Calculated properties

crystal	symmetry	system	theory	remark	result
(110) surface of molybdenum with a 2×1 superstructure of oxygen in threefold hollows at half-monolayer coverage	-	Hf atom (in C6H18HfN3; bonded to 3 N, and to 2 O of the surface) of reacted Hf(NMe2)4 (split into C6H18HfN3 (on Mo and O) and C2H6N (on Mo)), at a coverage of 0.89/nm²	PBEsol ΔSCF on r²SCAN+rVV10 geometries	its lab check passed, but had no case like this; its calibration, in a metal, may not carry over; other products may be lower; less sure for a transition metal in a compound	EB(Hf 4f7/2) (EF = 0, calibrated to one experimental line) 15.26 eV
SiCl(ads) on (Co,Si)-terminated CoSi(100) with O preadsorbed at 10.2 nm⁻²	-	simulation cell of 1.17 nm² in the surface plane	rev-vdW-DF2	this method missed its lab check on clean surfaces; the surface itself rearranges; the layer rearranges into a lower form than its reference; an adsorbed state may be short-lived; the layer has a lower arrangement that the search missed; may include a further rebuilding of the surface	reaction energy to form it from the gases SiH4, HCl and H2 -1.74 eV; change in adsorption energy relative to the clean surface (positive = weaker binding) -0.23 eV
cubic silicon	Fd-3m, no. 227	Si recoil, 144-atom simulation box at 0 K, one trajectory at recoil energy 22.6 eV, 4 bonded Si neighbours, knock-on along [-1 0.19 0] at 47° to the direction towards one of them, Si atom 4.3 Å forward along the recoil axis and 1.5 Å off it	HSE06 on r²SCAN geometries	not checked against measurements	maximum potential energy along the trajectory relative to the perfect crystal 20.61 eV
amorphous In-Ga oxide (In:Ga = 1:2)	-	O atom (bonded to 2 In and 2 Ga at 2.05 to 2.17 Å), defect-free, quenched sample 1	HSE06 on r²SCAN geometries	such values missed their lab check; a learned potential made the glass	C_Q(¹⁷O) -2.44 MHz
TiSi2(001) (Strukturbericht C54, clean surface)	-	surface Ti atom (bonded to H and 8 Si, and to C of the adsorbate; level with the adsorbate-free surface's top heavy atom; one of 2 alike) beside intact adsorbed GaEt3, at a coverage of 0.64/nm²	PBEsol ΔSCF on r²SCAN+rVV10 geometries	its lab check passed, but had no case like this; the thin slab distorts; the surface is metastable, as it has a lower form; its calibration, in a metal, may not carry over; at best metastable, as a reacted form is lower	EB(Ti 2p3/2) (EF = 0, calibrated to one experimental line) 453.81 eV
O vacancy near the Al2O3/As-terminated In0.5Ga0.5As(001) interface	-	1.0 Å into the amorphous Al2O3 from interface 1, the upper As-terminated (001) face of In0.5Ga0.5As against Al2O3, total charge 0, reaction: the O vacancy + H2 → 2 H on its cations	RPBE	one path at one site in one model; the products have a lower arrangement; not checked against measurements	activation energy for the reverse reaction, Ea,r 1.11 eV; energy of reaction (final minus initial state) -0.52 eV
bare Ru(0001)	-	reaction Hf(OtBu)4 → Hf(OtBu)3* + OtBu* (Hf(OtBu)4 = tetrakis(tert-butoxo)hafnium) at a full inhibitor layer of (dimethylamino)trimethylsilane (bound by SiMe3(NMe2) → SiC5H14N* + ½ H2; 1.9 per nm²), less one molecule per cell,, 1.57 nm² cell	rev-vdW-DF2//r²SCAN+rVV10	not checked against measurements; an unconfirmed saddle	TS energy relative to separated reactants 0.73 eV; activation barrier from the adsorbed state 1.70 eV; ΔETS = ETS(with inhibitor) − ETS(without inhibitor), best site on each surface 2.39 eV
amorphous InGaZnO4 (cooled at 3 K/ps)	-	In atom (neighbours O at 2.09, 2.20, 2.25, 2.28 and 2.28 Å; nearest metal Ga at 3.07 Å; 2.06 Å from the defect) with the most spin in its sphere at an O vacancy (charge +1; the missing O was bonded to 3 In and 1 Zn; nearest metals In at 2.1 Å, Zn at 2.2 Å, In at 2.6 Å, In at 3.1 Å and In at 3.3 Å)	r2SCAN	a learned potential made the glass; it may ionize in a larger cell; this form is never the stable one in HSE06	s-like net spin within the atom's PAW radius 0.083 electrons; p spin population ρp inside the atom's PAW sphere 0.033 electrons; d-projected spin population within the atomic PAW sphere 0.002 electrons
Rh(CO)2 + I channel of gas-phase RhI(CO)2 dissociation	-	-	r²SCAN-D4//ωB97X-D3(BJ)	not checked against measurements	BDE at 0 K 2.75 eV
aqueous conversion of [Ce(C3H3O4)(OH)(H2O)6]²⁺ (dodecahedral, singlet, ligand bound by 1 carboxyl O, protonated at carboxyl O) to [Ce(C3H3O4)(OH)(H2O)6]²⁺ (tricapped trigonal prismatic, singlet, ligand bound by 2 carboxyl O, protonated at carboxyl O)	-	ligand, in any protonation state: malonate	ωB97M-V/SMD//B3LYP-D4 with 12 explicit outer waters and a learned potential's vibrations	not checked against measurements; unsure by about 10 kJ/mol	standard-state Gibbs free energy change (25 °C) 17.0 kJ/mol
gaseous BiBr	-	name: bismuth monobromide	ωB97X-D3(BJ)	-	zero-point vibrational energy 0.015 eV; ωe 244 cm⁻¹
the fifth transition state in the aqueous cleavage of the Si-N bond of Si(NH2)2F-NHSiH3 (a cluster model of silicon nitride) by H3PO4 with H3O⁺	-	3 further explicit waters, etchant at 1 mol/L, its parts already together, associative path; at this point: H transfer	B3LYP-D4/C-PCM	-	Si-N bond distance (bond to the leaving group) 1.936 Å; abs(ν_imag) 709 cm⁻¹
non-crystalline In-Zn oxide of metal composition In:Zn = 1:2	-	In atom (neighbours O at 2.09, 2.16, 2.17 and 2.17 Å; nearest metal Zn at 2.99 Å; 1.67 Å from the defect) with the most spin in its sphere at an O vacancy (charge +1; the missing O was bonded to 2 In and 2 Zn; nearest metals In at 1.7 Å, Zn at 2.2 Å, Zn at 2.5 Å, In at 2.6 Å and Zn at 2.9 Å)	LAK on r²SCAN geometries	not checked against measurements; a learned potential made the glass; it may ionize in a larger cell; the isotropic part lacks core polarization; this form is never the stable one in HSE06	isotropic hyperfine parameter a for In-115 2744 MHz; ¹¹⁵In hyperfine coupling tensor principal component (smallest in magnitude) 2648 MHz; ¹¹⁵In hyperfine coupling tensor principal component (intermediate in magnitude) 2653 MHz; largest-magnitude principal value of the ¹¹⁵In hyperfine tensor 2931 MHz
polar orthorhombic ZrO2 (space group 29) with cation-site Y at 6.25% and compensating O vacancies on 1.56% of the O sublattice	-	(001) film, -2% biaxial strain, Zr30Y2O63 SQS cell, homogeneous polarization switching via Pbcm with O crossing the cation planes	HSE06 on r²SCAN+rVV10 geometries	not checked against measurements	switching barrier Eb 148.4 meV per formula unit
wurtzite AlN	P63mc	vacancy of N next to interstitial H, in its lowest form at each charge	DD-r²SCAN	not checked against measurements	V_rel (q = -1, EF = VBM) 2.8 Å3; relaxation volume (charge state -1, electron reservoir at the CBM) -4.2 Å3; ∂E^f/∂ε_biax, (001) plane, tensile ε > 0, q = -1, EF = VBM -90 meV/%; lowest slope of formation energy vs. tensile strain among defect orientations, uniaxial stress along [100], charge -1, Fermi level at the valence band maximum -51 meV/%; maximum strain derivative of the defect formation energy over orientations, uniaxial tension along [100], charge state -1, Fermi level at the VBM -9 meV/%
Si40C44H60 model of a-SiC:H at 42 at% H	-	reaction Si-H + H2O → Si-OH + H2 of one molecule with one Si-H bond, one representative site, reacting bond 1.48 Å, attacked Si coordinated by H (1.48 Å) and 3 C (1.92, 1.93, 2.03 Å), leaving H by 1 Si	PBE0-D3(BJ) on r²SCAN+rVV10 geometries	barely checked against measurements; the glass is a bond-switching model; probably about 0.2 eV too low, to judge by coupled cluster on molecules	ΔE‡ (relative to the separated gas molecule and glass) 1.92 eV; ETS − E(lowest state of the molecule beside the bond) 2.07 eV
gas-phase reaction LiH → Li + H	-	-	a collision-limit estimate on r²SCAN-D4//PBE0-D3(BJ)	not checked against measurements	upper-limit estimate of log10(k∞ / s⁻¹) at T = 200 °C -10.1; upper-limit estimate of log10(k∞ / s⁻¹) at T = 300 °C -5.7; upper-limit estimate of log10(k∞ / s⁻¹) at T = 400 °C -2.6
hexagonal tantalum nitride	P-6m2, no. 187	isolated 0.51 nm thick (10-10) slab, 4-atomic-layer slab, asymmetrically terminated, topmost layer Ta, 300 K, J ∥ [1-210]	PBEsol on rescaled r²SCAN geometries	not checked against measurements; a lower magnetic state may have been missed	ballistic conductance per unit width 5.54 G₀/nm; Sharvin conductance per unit cross section GSh/A 0.848 ×10¹⁵ S/m²; bulk-normalized ballistic conductance per area 18.3; ratio of electrical conductivity to that of the bulk for a common constant relaxation time 19.9
atomic chlorine overlayer on the cobalt (0001) surface	-	simulation cell of 0.85 nm² in the surface plane	r²SCAN+rVV10//rev-vdW-DF2	not checked against measurements	mean energy of formation per adsorbate from Cl2(g) at 9.4 per nm² -2.39 eV; mean energy of formation per adsorbate from Cl2(g) at 10.6 per nm² -2.19 eV
gas-phase DEA reaction SiH2=NH + e⁻ → SiHNH + H⁻	-	parent molecule: silanimine	r²SCAN-D4//ωB97X-D3(BJ)	not checked against measurements	0 K thermochemical limit for the reaction 2.55 eV
Ca	Im-3m	r2SCAN structure	PBEsol	the lattice has imaginary phonons at 295 K in one or more functionals	ρ₀λ product (constant mean free path approximation) 12.9 ×10⁻¹⁶ Ω m²
single gas-phase pair of neutral Ni and Mo atoms	-	lowest state found, E(AB) − E(A) − E(B)	scalar-relativistic Hartree-Fock	not checked against measurements	E_int at R = 0.25 Å 11877.8 eV; E_int at R = 0.3 Å 7610.8 eV; E_int at R = 0.35 Å 5106.4 eV; E_int at R = 0.4 Å 3553.4 eV; E_int at R = 0.45 Å 2528.0 eV; E_int at R = 0.5 Å 1850.5 eV
amorphous mixed oxide of indium, gallium and zinc in the atomic proportions 1:2:1	-	In atom (neighbours O at 2.09, 2.14, 2.14 and 2.14 Å; nearest metal Ga at 3.13 Å; 1.73 Å from the defect) with the most spin in its sphere at an O vacancy holding one H (charge 0; as H on metal; the missing O was bonded to 1 In and 2 Ga; nearest metals In at 1.7 Å, Ga at 1.8 Å, In at 2.7 Å, Ga at 2.8 Å and Ga at 3.3 Å)	r2SCAN	not checked against measurements; a learned potential made the glass; it may ionize in a larger cell; this method's Ga and In couplings were 30 to 70% too small in two measured radicals; the isotropic part lacks core polarization; this form is never the stable one in HSE06	isotropic hyperfine parameter a for In-115 2163 MHz; ¹¹⁵In hyperfine coupling tensor principal component (smallest in magnitude) 2106 MHz; ¹¹⁵In hyperfine coupling tensor principal component (intermediate in magnitude) 2108 MHz; largest-magnitude principal value of the ¹¹⁵In hyperfine tensor 2277 MHz
amorphous SiO2 with 4.1 OH per nm²	-	reaction O-H* + Ru(dmbd)(CO)3 → O-Ru(CO)3(dmbd·H)* (Ru(dmbd)(CO)3 = tricarbonyl(2,3-dimethylbutadiene)ruthenium) at a full inhibitor layer of trimethoxy(propyl)silane (bound by Si(nPr)(OMe)3 + H* → SiC5H13O2* + CH4O; 2.8 per nm²), less one molecule per cell,, 1.45 nm² cell	r²SCAN+rVV10	an unconfirmed saddle; one patch of a glass that a learned potential made; the slab has a lower form	transition-state Bader charge of the reacting O atom -1.46 e; transition-state Bader charge of the reacting H atom 0.49 e; transition-state Bader charge of the reacting Ru atom 1.07 e; transition-state Bader charge of the reacting C atom -0.38 e